| Formula | Case | Functional | Remark | Result |
|---|---|---|---|---|
| P at the coincidence interface of Ir(111) with Si-terminated 3C-SiC(111) | one solute atom per 0.77 nm², matched at 4:3 surface cells, rotated by 30°, SiC strained by 1.9% and 1.9% | DFT (PBEsol) | the same calculation in r2SCAN missed its lab check; an idealized interface, with no sites tried inside the SiC; the conductor would break within itself first; includes a transfer of charge that parted faces wouldn't have | Δ(2γ_int) per solute atom in the Rice-Wang model, solute on the SiC fracture surface (negative = embrittling) -2.15 eV |
| carbon at the coincidence-lattice interface of molybdenum (110) with the nitrogen-terminated (0001) face of WC-type TaN | 1.05 nm² of interface per solute atom, surface cell ratio 15:14, relative rotation 0.4°, residual TaN strain 1.4% / -0.7% | DFT (PBEsol) | the same calculation in r2SCAN missed its lab check; an idealized interface, with no sites tried inside the TaN; the fracture surfaces are metastable | Δ(2γ_int) per solute atom in the Rice-Wang model, solute on the TaN fracture surface (negative = embrittling) 1.48 eV |
| As substituting for Si at the (101) twin boundary in C54 TiSi2 | one solute atom per 0.80 nm², with a the shortest axis and c the longest | RPBE | not checked against measurements | effect of solute on work of separation, per solute atom, Rice-Wang (positive = cohesion-enhancing, negative = embrittling), ground-state solute site on either fracture surface -1.03 eV |
| As replacing Si at the coincidence heterointerface of the tetragonal polymorph of WSi2, (110) face, and the Ta-terminated (0001) face of WC-prototype TaN | 0.71 nm² of interface per solute atom, surface cell ratio 4:9, relative rotation 0.2°, residual TaN strain 3.1% / 2.3% | r2SCAN meta-GGA | this method missed its lab check; an idealized interface, with no sites tried inside the TaN; the host has moments that may be an artifact; the conductor would break within itself first | Δ(2γ_int) per solute atom in the Rice-Wang model, solute on the WSi2 fracture surface (negative = embrittling) -0.90 eV; ΔW_sep/A, solute on the WSi2 fracture surface -0.20 J m-2 |
| P at the Ir(111)/TiN(111) coincidence interface with N-terminated TiN | 1.02 nm² of interface per solute atom, surface cell ratio 16:13, relative rotation 13.9°, residual TiN strain 0.8% / 0.8% | r2SCAN meta-GGA | this method missed its lab check; an idealized interface, with no sites tried inside the TiN | Δ(2γ_int) per solute atom in the Rice-Wang model, solute on the TiN fracture surface (negative = embrittling) -0.04 eV; ΔW_sep/A, solute on the TiN fracture surface -0.01 J m-2 |
| fluorine atom occupying an interstitial hole at the (101) twin grain boundary in MnP-type NiSi | areal solute density 1/1.01 nm⁻² | DFT (PBEsol) | not checked against measurements; the fracture surfaces are metastable | effect of solute on work of separation, per solute atom, Rice-Wang (positive = cohesion-enhancing, negative = embrittling), ground-state solute site on either fracture surface -2.72 eV |
| interstitial H at the metastable form of the coincidence interface of Al-terminated θ-CuAl2(001) with N-terminated WC-type TaN(0001) | 1.08 nm² of interface per solute atom, surface cell ratio 3:15, relative rotation 15°, residual TaN strain 0.1% / -3.7% | r2SCAN meta-GGA | this method missed its lab check; an idealized interface, with no sites tried inside the TaN; the clean interface may be only metastable; a lower structure may exist; the fracture surfaces are metastable; the conductor would break within itself first | Δ(2γ_int) per solute atom in the Rice-Wang model, solute on the TaN fracture surface (negative = embrittling) -1.13 eV; ΔW_sep/A, solute on the TaN fracture surface -0.17 J m-2 |
| interstitial H at the coincidence interface of tetragonal MoSi2(110) with Ru(0001) | 1.24 nm² of interface per solute atom, supercell with 7:19 surface cells, rotation angle 4.2°, in-plane strains in Ru of 1.6% and 1.3% | RPBE | the same calculation in r2SCAN missed its lab check; an idealized interface, with no sites tried inside the Ru; the conductor would break within itself first | Rice-Wang change in work of separation per solute atom, solute on the Ru fracture surface (negative if embrittling) -0.81 eV |
| Ti substituting for Al at the Σ3 (111)[1-10] symmetric tilt grain boundary in IrAl with the CsCl structure | areal solute density 1/0.62 nm⁻² | DFT (PBEsol) | not checked against measurements; the fracture surfaces are metastable | effect of solute on work of separation, per solute atom, Rice-Wang (positive = cohesion-enhancing, negative = embrittling), ground-state solute site on either fracture surface 0.15 eV |
| Zr at the coincidence interface of Cu(111) with Ta-terminated WC-type TaN(0001) | one solute atom per 0.66 nm², matched at 4:3 surface cells, rotated by 30°, TaN strained by -0.6% and -0.6% | r2SCAN meta-GGA | this method missed its lab check; an idealized interface, with no sites tried inside the TaN; the host has moments that may be an artifact; the conductor would break within itself first | Δ(2γ_int) per solute atom in the Rice-Wang model, solute on the TaN fracture surface (negative = embrittling) -0.42 eV; ΔW_sep/A, solute on the TaN fracture surface -0.10 J m-2 |
| S at the Cu(111)/Ru(0001) coincidence interface | 0.72 nm² of interface per solute atom, supercell with 13:12 surface cells, rotation angle 16.1°, in-plane strains in Ru of -2.7% and -2.7% | DFT (PBEsol) | the same calculation in r2SCAN missed its lab check; an idealized interface, with no sites tried inside the Ru; the conductor would break within itself first | Rice-Wang change in work of separation per solute atom, solute on the Cu fracture surface (negative if embrittling) -1.38 eV |
| F at the Σ9 (114)[1-10] symmetric tilt grain boundary in fcc Rh | one solute atom per 1.23 nm² | DFT (PBEsol) | only its sign in r2SCAN was checked against measurements; the fracture surfaces are metastable | effect of solute on work of separation, per solute atom, Rice-Wang (positive = cohesion-enhancing, negative = embrittling), ground-state solute site on either fracture surface -3.70 eV |
| Ge segregated at the Σ5 (310)[001] symmetric tilt grain boundary in bcc Mo | areal solute density 1/0.78 nm⁻² | r2SCAN meta-GGA | only its sign was checked against measurements | effect of solute on work of separation, per solute atom, Rice-Wang (positive = cohesion-enhancing, negative = embrittling), ground-state solute site on either fracture surface -1.59 eV; W_sep(segregated) − W_sep(clean), solute at the lowest-energy site on either fracture surface -0.32 J m-2 |
| interfacial F in the Ir(111)/Al2O3(0001) coincidence interface (alpha polymorph of Al2O3, Al-terminated) | 0.77 nm² of interface per solute atom, surface cell ratio 3:1, relative rotation 30°, residual Al2O3 strain -1.1% / -1.1% | DFT (PBEsol) | the same calculation in r2SCAN missed its lab check; an idealized interface, with no sites tried inside the Al2O3; the cell's two interfaces act on each other across the thin layer | Rice-Wang change in work of separation per solute atom, solute on the Ir fracture surface (negative if embrittling) -2.35 eV |
| H at the Σ13 symmetric tilt grain boundary of fcc Cu with boundary plane (320) and tilt axis [001] | areal solute density 1/0.69 nm⁻² | DFT (PBEsol) | only its sign in r2SCAN was checked against measurements | effect of solute on work of separation, per solute atom, Rice-Wang (positive = cohesion-enhancing, negative = embrittling), without solute rearrangement to other surface sites -0.24 eV |
| Cl substituting for Mo at the coincidence interface of tetragonal MoSi2(110) with β-Si3N4(0001) | 0.53 nm² of interface per solute atom, surface cell ratio 3:1, relative rotation 29.9°, residual Si3N4 strain 3.1% / 2.8% | RPBE | the same calculation in r2SCAN missed its lab check; an idealized interface, with no sites tried inside the Si3N4; the fracture surfaces are metastable; includes a transfer of charge that parted faces wouldn't have | Δ(2γ_int) per solute atom in the Rice-Wang model, solute on the Si3N4 fracture surface (negative = embrittling) -1.16 eV |
| thorium at the coincidence interface joining Ir(111) to bcc Ta(110) | 0.77 nm² of interface per solute atom, supercell with 6:5 surface cells, rotation angle 19.5°, in-plane strains in Ta of 0.8% and -1.3% | RPBE | the same calculation in r2SCAN missed its lab check; an idealized interface, with no sites tried inside the Ta; the conductor would break within itself first | Rice-Wang change in work of separation per solute atom, solute on the Ta fracture surface (negative if embrittling) 0.04 eV |
| sulfur at the coincidence-lattice interface of rhodium (111) with the tantalum-terminated (0001) face of WC-type TaN | 1.00 nm² of interface per solute atom, surface cell ratio 16:13, relative rotation 13.9°, residual TaN strain 1.5% / 1.5% | r2SCAN meta-GGA | this method missed its lab check; an idealized interface, with no sites tried inside the TaN; the host has moments that may be an artifact; the conductor would break within itself first | Rice-Wang change in work of separation per solute atom, solute on the Rh fracture surface (negative if embrittling) -2.84 eV; ΔW_sep per unit area, solute staying with the Rh slab on separation -0.45 J m-2 |
| Nb at the coincidence boundary between Mo (001) and TiN (001) | 0.79 nm² of interface per solute atom, surface cell ratio 8:9, relative rotation 45°, residual TiN strain -0.7% / -0.7% | DFT (PBEsol) | the same calculation in r2SCAN missed its lab check; an idealized interface, with no sites tried inside the TiN | Rice-Wang change in work of separation per solute atom, solute on the Mo fracture surface (negative if embrittling) 0.34 eV |
| N at the Σ3 symmetric tilt boundary with (111) boundary plane and [1-10] tilt axis in fcc Ir | areal solute density 1/0.77 nm⁻² | r2SCAN meta-GGA | only its sign was checked against measurements | effect of solute on work of separation, per solute atom, Rice-Wang (positive = cohesion-enhancing, negative = embrittling), ground-state solute site on either fracture surface -2.99 eV; W_sep(segregated) − W_sep(clean), solute at the lowest-energy site on either fracture surface -0.62 J m-2 |
| fluorine at the coincidence-lattice interface of rhodium (111) with the (0001) face of β-phase Si3N4 | 1.56 nm² of interface per solute atom, surface cell ratio 25:3, relative rotation 30°, residual Si3N4 strain 2% / 2% | r2SCAN meta-GGA | this method missed its lab check; an idealized interface, with no sites tried inside the Si3N4; the host has moments that may be an artifact; may not be fully relaxed | Rice-Wang change in work of separation per solute atom, solute on the Rh fracture surface (negative if embrittling) -0.47 eV; ΔW_sep per unit area, solute staying with the Rh slab on separation -0.05 J m-2 |
| Cu at the coincidence interface of Ru(0001) with bcc Ta(110) | one solute atom per 0.76 nm², matched at 6:5 surface cells, rotated by 19.5°, Ta strained by 0.2% and -1.8% | RPBE | the same calculation in r2SCAN missed its lab check; an idealized interface, with no sites tried inside the Ta; the conductor would break within itself first | Rice-Wang change in work of separation per solute atom, solute on the Ru fracture surface (negative if embrittling) -0.46 eV |
| H in an interstitial site at the Al3Sc(111)–Ru(0001) coincidence boundary | 0.87 nm² of interface per solute atom, supercell with 3:13 surface cells, rotation angle 16.1°, in-plane strains in Ru of 2.7% and 2.7% | r2SCAN meta-GGA | this method missed its lab check; an idealized interface, with no sites tried inside the Ru; the conductor would break within itself first | Δ(2γ_int) per solute atom in the Rice-Wang model, solute on the Al3Sc fracture surface (negative = embrittling) -0.60 eV; ΔW_sep/A, solute on the Al3Sc fracture surface -0.11 J m-2 |
| P substituting for Ru at the coincidence interface of RuAl(110) with Ta-terminated WC-type TaN(0001) | one solute atom per 1.51 nm², matched at 6:10 surface cells, rotated by 24.7°, TaN strained by 1.6% and -0.5% | RPBE | the same calculation in r2SCAN missed its lab check; an idealized interface, with no sites tried inside the TaN; a lower, rearranged form isn't counted; the conductor would break within itself first | Δ(2γ_int) per solute atom in the Rice-Wang model, solute on the RuAl fracture surface (negative = embrittling) -0.96 eV |